Calculated properties

* SrMgAu2Zn2 (space group P-3m1): PET-OMat-S (machine-learned potential) lowest optical phonon frequency at Γ (imaginary shown as negative) 48.94 1/cm
* Sc2Al2BiSb (space group I4mm): PBEsol lowest optical phonon frequency at Γ (imaginary shown as negative) 64.95 1/cm
* Fe5Ge (space group Cmmm): PBEsol (remark: doubtful: it relaxed to a cell whose proportions differ from the given one's by over 8%) lowest optical phonon frequency at Γ (imaginary shown as negative) 97.74 1/cm
* ordered HgS0.2Se0.6Te0.2 (space group R3m): r²SCAN lowest optical phonon frequency at Γ (imaginary shown as negative) 14.23 1/cm
* MgHfRuRh (space group F-43m): HSE06 lowest optical phonon frequency at Γ (imaginary shown as negative) 160.7 1/cm
* dialuminum trisulfide (space group I41md): PBEsol lowest optical phonon frequency at Γ (imaginary shown as negative) 82.74 1/cm, c-axis lattice thermal conductivity at 300 K 4.854 W m⁻¹ K⁻¹
* Mg4Al (space group Immm): EAM (force field) lowest optical phonon frequency at Γ (imaginary shown as negative) 83.00 1/cm
* Co4ZrTaSi4 (space group Cmmm): r²SCAN lowest optical phonon frequency at Γ (imaginary shown as negative) 103.4 1/cm
* NiB (space group Cmcm), +6.75% shear strain between [100] and [010]: HSE06 lowest optical phonon frequency at Γ (imaginary shown as negative) 202.7 1/cm
* YSn2N3 (space group P-3m1): vdW-DF2 lowest optical phonon frequency at Γ (imaginary shown as negative) -450.4 1/cm
* VRh3 (space group Pm-3m), -0.75% [111] uniaxial strain: r²SCAN lowest optical phonon frequency at Γ (imaginary shown as negative) 127.4 1/cm
* Sr2GeO4 (space group I4/mmm), +1% biaxial strain in the (001) plane: r²SCAN lowest optical phonon frequency at Γ (imaginary shown as negative) 127.3 1/cm, mean electronic dielectric constant ε∞ 3.748, mean long-wavelength refractive index 1.936, refractive index difference ne − no -0.009
* ordered ZnS0.4Se0.4Te0.2 (space group R3m), (10-10) plane strained biaxially by +3%, remaining dimensions unchanged: PBEsol lowest optical phonon frequency at Γ (imaginary shown as negative) 35.93 1/cm
* ordered Ga0.6Al0.4P0.8Sb0.2 (space group R3m): GFN1-xTB (tight binding) lowest optical phonon frequency at Γ (imaginary shown as negative) 27.75 1/cm
* Cu2In (space group Cmcm), biaxial ε∥ = +1%, (001) plane: HSE06 lowest optical phonon frequency at Γ (imaginary shown as negative) 69.63 1/cm
* Ti3Mo2Al (space group P4/mmm): HSE06 lowest optical phonon frequency at Γ (imaginary shown as negative) 86.79 1/cm
* BiNO2F6 (space group Cmmm), at 3 GPa: rVV10 (remark: doubtful: it relaxed to a cell whose proportions differ from the given one's by over 8%) lowest optical phonon frequency at Γ (imaginary shown as negative) -54.01 1/cm
* NiCo2Si2 (space group P3m1): PET-OMat-S (machine-learned potential) lowest optical phonon frequency at Γ (imaginary shown as negative) 134.1 1/cm
* marcasite-type RuSb2 (space group Pnnm): PET-OMAD-S (machine-learned potential) lowest optical phonon frequency at Γ (imaginary shown as negative) 84.22 1/cm
* Ir2Si (space group P-62m), constrained to the Pt2Si lattice: PBEsol lowest optical phonon frequency at Γ (imaginary shown as negative) -77.89 1/cm
* Mo3S5Se (space group R3): rVV10 lowest optical phonon frequency at Γ (imaginary shown as negative) 74.92 1/cm
* La4Ga2O (space group I4/mmm): PBEsol lowest optical phonon frequency at Γ (imaginary shown as negative) 24.48 1/cm
* ScNb2Si (space group P4/mmm), constrained to the ScNb2Al lattice: BEEF-vdW lowest optical phonon frequency at Γ (imaginary shown as negative) 126.0 1/cm
* ordered Mg0.4Hg0.2Zn0.4S (space group R3m): PBEsol lowest optical phonon frequency at Γ (imaginary shown as negative) 24.66 1/cm